We ran optB88-vdW on cubic SnSr3Se (Pm-3m) and found that its isotropic aggregate VP is 3.907 km/s, its polycrystalline transverse sound velocity is 2.240 km/s and its Debye temperature from elastic wave velocities is 219.1 K.